Calculations on the initial uptake of RuO4 after the inhibitor butanethiol (100 Pa; a layer with a one-molecule gap in each cell wherever it stays) on bare Cu(111) versus methylated amorphous SiO2 (a model of SiOCH), with 2.8 Si-CH3 and 1.4 OH per nm² (precursor at 10 Pa) with transition-state theory on r²SCAN+rVV10 (no better than guessing on published processes) (remark: this method missed its lab check on sticking probabilities; first steps on ideal surfaces, not a film's selectivity; one patch of a glass that a learned potential made; the slab may have a lower form; this approach missed its lab check on selectivity; uptake on Cu(111) may be too high; uptake on SiOCH may be too low) yield a log10(R_Cu(111)/R_SiOCH) for uptake at 150 °C of 13.2 and a log10(R_Cu(111)/R_SiOCH) for uptake at 250 °C of 11.5.